DFT results

r²SCAN predicts that B19 VPt (+2.4% [100] uniaxial strain) has a longest Pt bond length in the first coordination shell of 2.821 Å and a mean strain normal to the load axis of -0.607 %.